CoFe2B2 [P4/mbm] by PBEsol → volumetric mass density 7.723 g/cm^3, average distance from each atom to its closest neighbor 2.018 Å, unit-cell edge length a 5.391 Å, cell parameter along the c axis 2.845 Å, mean bond length between the Co site and its 4 nearest neighbours 2.145 Å
ordered Ga2SSe1.5Te0.5 [Pm] by rev-vdW-DF2 → volumetric mass density 5.077 g/cm^3, average distance from each atom to its closest neighbor 2.424 Å, unit-cell edge length a 6.585 Å, b lattice parameter 3.654 Å, cell parameter along the c axis 9.621 Å, angle β between the conventional lattice vectors a and c 91.61 degrees